First-principles data

At the r²SCAN level, an In atom (bonded to 5 O; 3.76 Å from the defect) at an O vacancy holding one H (charge -1; as H on metal; the missing O was bonded to 1 Ga and 2 Zn; nearest metals Zn at 1.6 Å, Zn at 1.7 Å, Zn at 2.1 Å, Zn at 2.2 Å and Zn at 3.3 Å) in amorphous oxide with a metal composition of In:Ga:Zn = 1:1:4 (remark: not checked against measurements; a learned potential made the glass; it may ionize in a larger cell; metals trap two of the electrons, and in HSE06 such forms are almost never as stable as charge +1; includes a lasting rearrangement of the glass; without the cell's charged background, about 0.2 eV higher per unit of positive charge; with the core hole its sign may differ) shows an initial-state In 1s binding-energy shift (relative to its element's mean in the defect-free film) of 0.06 eV and an initial-state In 1s binding-energy shift (relative to the same atom without the defect) of 0.01 eV.
According to r2SCAN-D4//PBE0-D3(BJ), the gas-phase reaction GeCl(NMe2)3 → Ge(NMe2)3 + Cl has a bond dissociation enthalpy at 298 K of 391.8 kJ/mol.
According to DLPNO-CCSD(T)/CBS//B3LYP-D4 plus ωB97M-V/SMD solvation, the aq. reaction producing SiF3(NHSiH3) + SiH3(NH2) from HF + SiF2(NHSiH3)2 (undissociated molecules at 1 mol/L in pure water, no explicit solvent) (remark: checked against only a few measurements; the continuum hydrates HF too weakly) has a Gibbs energy of reaction at 25 °C of -56.7 kJ/mol.
At the optB86b-vdW level, a 3-layer stack of GaSe in AbbA CaaC AccA stacking (sites lettered from the bottom, anions in capitals) (remark: not checked against measurements) shows a mean electrostatic potential at layer 2's atoms minus layer 1's (from the bottom) of 34.5 mV and a mean electrostatic potential at layer 3's atoms minus layer 2's (from the bottom) of -10.8 mV.
At the CCSD(T)//ωB97X-D3(BJ) level, the gas-phase dissociative ionization e⁻ + SnF2Br → SnFBr⁺ + F + 2 e⁻ (remark: not checked against measurements) shows a thermochemical threshold energy at 0 K of 12.98 eV.
According to rev-vdW-DF2//r2SCAN+rVV10, the reaction [C2F3O2]* + Ru(tmm)(CO)3 → [C2F3O2]Ru(tmm)(CO)2* + CO (Ru(tmm)(CO)3 = tricarbonyl(trimethylenemethane)ruthenium) at a full inhibitor layer of CF3COOH (bound by CF3COOH → C2O2F3* + ½ H2; 6.1 per nm²), less one molecule per cell, on bare Cu(111) surface (1.48 nm² cell) (remark: not checked against measurements) has a reaction energy (from the separated reactants to the adsorbed products) of 2.01 eV and a reaction energy (from the separated reactants to the separated products) of 2.03 eV.
At the DD-PBE0 on HSE06 geometries level, the P_{Si}–O_{N} complex in beta-trisilicon tetranitride (P6_3/m) (charge -1, spin 1/2, on the N site with 3 Si at a mean 1.73 Å, about C1 symmetry, nucleus: Si with 4 N at 1.72 to 1.74 Å, 2.58 Å from the atom with the most spin) (remark: this charge is never the stable one) shows a net spin on the atom (in its Voronoi cell) of 0.043 electrons.
According to RPBE-D3//r2SCAN+rVV10, Ta(NtBu)(NEt2)3 adsorbed on bare α-Al2O3(0001) (coverage 0.73 per nm², intact) (remark: not checked against measurements; partly dissociated, with a bond stretched by over 18%) has an adsorption energy (negative if bound) of -3.74 eV.
According to rev-vdW-DF2, the reaction cyclo[C(CH(CH3)2)CHCHC(CH3)(O)CHCH]* → cyclo[C(CH(CH3)2)CHCC(CH3)(O)CHCH]* + H* on Ru(10-15) (remark: this method missed its lab check) has an activation barrier from the adsorbed reactant of 0.62 eV.
At the optB86b-vdW level, antiparallel-stacked bilayer SnSe2 (AbC CbA) (sites lettered from the bottom, anions in capitals) (remark: not checked against measurements; sensitive to the choice of valence shells) shows an energy relative to AbC AcB stacking of 107.40 meV per unit cell and an interlayer spacing between the facing atomic planes of 3.798 Å.
At the rev-vdW-DF2 level, an ordered monolayer of the alcohol C4H10O (R-OH → RO* + ½ H2, R = butyl) on pristine W(110) (4.72 molecules per nm², 1 per cell) (remark: not checked against measurements) shows a reaction energy per molecule (from the uncoated surface and the gas, negative if favourable) of -1.71 eV, a reaction energy per area (from the uncoated surface and the gas, negative if favourable) of -8.1 eV/nm² and a work function of the uncoated surface of 5.10 eV.
According to ωB97X-D3(BJ), gaseous Ga(O)Me⁻ (doublet, anion of: methyloxogallium) has a Hirshfeld charge on the Ga atom of 0.01 e, a Hirshfeld charge on the O atom of -0.69 e, a Hirshfeld charge on the methyl ligand of -0.31 e, a Hirshfeld spin population on the Ga atom of 0.62, a Hirshfeld spin population on the O atom of 0.19 and a Hirshfeld spin population on the methyl ligand of 0.19.
At the B2GP-PLYP-D3(BJ)//ωB97X-D3(BJ) level, gaseous MoCp(CO)2 (name: dicarbonyl(cyclopentadienyl)molybdenum) (remark: not checked against measurements; spin-contaminated) shows an anion vertical detachment energy of 2.16 eV.
At the PBE0-D3(BJ)/SMD//B3LYP-D4 level, F⁻-mediated splitting of B(OH)2-OB(OH)2 (B2O3 model cluster) at its B–O bond under aqueous conditions (3 further explicit waters, etchant at 1 mol/L, associative path) (remark: this method missed its lab check) shows a Gibbs energy barrier at 25 °C (largest rise from the reactants or any minimum reached first) of 69.2 kJ/mol and a log10 of the Eyring rate per bond in s⁻¹ (25 °C, 1 mol/L of etchant) of 0.7.
According to rev-vdW-DF2, the reaction SiHCl2* → SiCl2* + H* on Si-terminated PtSi(011) (axes b < a < c) (remark: not checked against measurements) has a reaction energy (each species adsorbed separately) of -0.33 eV.
According to RPBE//r2SCAN+rVV10, the removal of one surface atom as H2O(g) on (0001) face of low quartz (SiO2), initially adsorbate-free and closed by Si–O–Si linkages, with HF adsorbed to an areal density of 3.5 nm⁻² (1.44 nm² cell) (remark: not checked against measurements; a rebuilt layer, which a real surface needn't reach; an upper bound) has a removal energy (at the easiest site found, with any ligands taken from the surface) of 1.06 eV.